Computed values

According to HSE, CuMg<sub>3</sub>Zn<sub>2</sub> intermetallic in Amm2 has a lowest Γ-point phonon frequency excluding acoustic modes (imaginary reported as negative) of 73.74 cm⁻¹.
According to GGA-PBEsol, KLiCdS<sub>2</sub> (potassium lithium cadmium sulfide) in P3m1 has a lowest Γ-point phonon frequency excluding acoustic modes (imaginary reported as negative) of 80.66 cm⁻¹, an orientationally averaged electronic relative permittivity ε<sub>r</sub>,∞ of 4.631, a directionally averaged lattice thermal conductivity κ<sub>L</sub> at 300 K of 2.405 W m⁻¹ K⁻¹, a κ<sub>L</sub> (⊥ c, 300 K) of 2.734 W m⁻¹ K⁻¹, a lattice thermal conductivity in the c direction at 300 K of 1.747 W m⁻¹ K⁻¹ and a lattice thermal conductivity (κ<sub>xx</sub> + κ<sub>yy</sub> + κ<sub>zz</sub>)/3 at 300 K with one isotope per element of 2.426 W m⁻¹ K⁻¹.
According to HSE, Li<sub>3</sub>TaO<sub>4</sub> (lithium tantalum oxide) in I-42m (on the lattice of Li3VO4) has a lowest Γ-point phonon frequency excluding acoustic modes (imaginary reported as negative) of 257.6 cm⁻¹.
According to MACE-MPA-0 (machine-learned potential), WMoO<sub>6</sub> (tungsten molybdenum oxide) in R3m (at 8 GPa) has a lowest Γ-point phonon frequency excluding acoustic modes (imaginary reported as negative) of -112.4 cm⁻¹.
At the r²SCAN level, Hf<sub>4</sub>CuZn intermetallic in P4/mmm shows a lowest Γ-point phonon frequency excluding acoustic modes (imaginary reported as negative) of 61.39 cm⁻¹.
According to AM05, B1 ZrN (-2.4% biaxial strain in the (111) plane, other dimensions held) has a lowest Γ-point phonon frequency excluding acoustic modes (imaginary reported as negative) of 545.3 cm⁻¹.
At the r²SCAN level, InGa<sub>5</sub>AlSb<sub>7</sub> (indium gallium aluminum antimonide) in R3m shows a lowest Γ-point phonon frequency excluding acoustic modes (imaginary reported as negative) of 25.33 cm⁻¹.
At the GGA-PBEsol level, SSeTe2Zn4 in R3m shows a lowest Γ-point phonon frequency excluding acoustic modes (imaginary reported as negative) of 35.45 cm⁻¹, a directionally averaged lattice thermal conductivity κ<sub>L</sub> at 300 K of 7.831 W m⁻¹ K⁻¹, a κ<sub>L</sub> (⊥ c, 300 K) of 8.370 W m⁻¹ K⁻¹ and a lattice thermal conductivity (κ<sub>xx</sub> + κ<sub>yy</sub> + κ<sub>zz</sub>)/3 at 300 K with one isotope per element of 8.088 W m⁻¹ K⁻¹.
According to GGA-PBEsol, TaRh<sub>2</sub>B<sub>4</sub> (tantalum rhodium boride) in Immm (-0.75% uniaxial strain along [001]) has a lowest Γ-point phonon frequency excluding acoustic modes (imaginary reported as negative) of 115.2 cm⁻¹.
According to PET-OMat-S (machine-learned potential), Cu8Co in I4/mmm (on the lattice of Cu8Al) has a lowest Γ-point phonon frequency excluding acoustic modes (imaginary reported as negative) of 136.8 cm⁻¹.
According to r²SCAN, CrB-type ScSi (at 5 GPa) has a lowest Γ-point phonon frequency excluding acoustic modes (imaginary reported as negative) of 201.7 cm⁻¹.
At the PET-OMAD-S (machine-learned potential) level, MgBeGe2As4 in I-4 shows a lowest Γ-point phonon frequency excluding acoustic modes (imaginary reported as negative) of 73.24 cm⁻¹.
According to r2SCAN+rVV10, HfZrPtSe6 in P3m1 (-0.5% biaxial strain in the (0001) plane) has a lowest Γ-point phonon frequency excluding acoustic modes (imaginary reported as negative) of 19.79 cm⁻¹.
At the HSE12s level, AlGaTe<sub>3</sub> (aluminum gallium telluride) in Cc (+2% biaxial strain in the (100) plane, other dimensions held) shows a lowest Γ-point phonon frequency excluding acoustic modes (imaginary reported as negative) of 37.19 cm⁻¹.
At the SevenNet-0 (machine-learned potential) level, RhNi2AgAl4 in P4/mmm shows a lowest Γ-point phonon frequency excluding acoustic modes (imaginary reported as negative) of -41.47 cm⁻¹.
According to SevenNet-0 (machine-learned potential), Cu<sub>5</sub>Ge (copper germanide) in Cmmm has a lowest Γ-point phonon frequency excluding acoustic modes (imaginary reported as negative) of 93.80 cm⁻¹.
According to r²SCAN, delta′-Ti<sub>2</sub>N (-2% biaxial strain in the (100) plane) has a lowest Γ-point phonon frequency excluding acoustic modes (imaginary reported as negative) of 220.9 cm⁻¹.
At the GGA-PBEsol level, In<sub>2</sub>Ga<sub>5</sub>P<sub>7</sub> (indium gallium phosphide) in R3m shows a lowest Γ-point phonon frequency excluding acoustic modes (imaginary reported as negative) of 37.24 cm⁻¹.
According to r²SCAN, SrGeNb2O8 in C2/m has a lowest Γ-point phonon frequency excluding acoustic modes (imaginary reported as negative) of 61.00 cm⁻¹, an orientationally averaged electronic relative permittivity ε<sub>r</sub>,∞ of 3.377 and an isotropically averaged refractive index n(λ → ∞) of 1.838.
According to PET-MAD-S 1.6 (machine-learned potential), RuAsTe in P21/c has a lowest Γ-point phonon frequency excluding acoustic modes (imaginary reported as negative) of 90.37 cm⁻¹.
At the GGA-PBEsol level, InAl<sub>3</sub>As<sub>2</sub>Sb<sub>2</sub> in R3m (-1.5% biaxial strain in the (0001) plane) shows a lowest Γ-point phonon frequency excluding acoustic modes (imaginary reported as negative) of 37.91 cm⁻¹.
According to PET-MAD-S 1.6 (machine-learned potential), BaCdGa<sub>2</sub>Al intermetallic in I-4m2 has a lowest Γ-point phonon frequency excluding acoustic modes (imaginary reported as negative) of 65.34 cm⁻¹.
At the PET-OMat-S (machine-learned potential) level, LaCo2SiGe in I4mm shows a lowest Γ-point phonon frequency excluding acoustic modes (imaginary reported as negative) of 134.6 cm⁻¹.
At the MACE-MPA-0 (machine-learned potential) level, Y<sub>4</sub>Hg<sub>3</sub>Zn intermetallic in P4/mmm (at 8 GPa) shows a lowest Γ-point phonon frequency excluding acoustic modes (imaginary reported as negative) of 46.77 cm⁻¹.
At the PET-OMat-S (machine-learned potential) level, Rb2LiBi in Cmcm shows a lowest Γ-point phonon frequency excluding acoustic modes (imaginary reported as negative) of 35.02 cm⁻¹.
At the GGA-PBEsol level, Ni<sub>3</sub>Pd intermetallic in I4/mmm (on the lattice of Pt3Pd) shows a lowest Γ-point phonon frequency excluding acoustic modes (imaginary reported as negative) of 58.63 cm⁻¹.
At the r²SCAN level, Ge<sub>8</sub>SiC in Imm2 (-3.6% biaxial strain in the (001) plane) shows a lowest Γ-point phonon frequency excluding acoustic modes (imaginary reported as negative) of 62.98 cm⁻¹.
According to GGA-PBEsol, Ca2AgCd in Fm-3m has a lowest Γ-point phonon frequency excluding acoustic modes (imaginary reported as negative) of 59.41 cm⁻¹, a λ of 0.343 and a conduction-electron mean free path at 300 K of 8.868 nm.
According to r²SCAN, Nb2ZnC in P63/mmc (-1% biaxial strain in the (10-10) plane) has a lowest Γ-point phonon frequency excluding acoustic modes (imaginary reported as negative) of 70.54 cm⁻¹.
At the r²SCAN level, Tl<sub>2</sub>CdSnTe<sub>4</sub> (thallium cadmium tin telluride) in I-42m shows a lowest Γ-point phonon frequency excluding acoustic modes (imaginary reported as negative) of 15.07 cm⁻¹.
At the r²SCAN level, Rh<sub>2</sub>CuAl intermetallic in P4/mmm (remark: doubtful: differences from other cells or methods may come from unequal k-meshes, smearings or other settings) shows a lowest Γ-point phonon frequency excluding acoustic modes (imaginary reported as negative) of 99.95 cm⁻¹.
At the r2SCAN+D3(BJ) level, Hf<sub>2</sub>Ti<sub>2</sub>SSe<sub>7</sub> in P3m1 shows a lowest Γ-point phonon frequency excluding acoustic modes (imaginary reported as negative) of 16.63 cm⁻¹.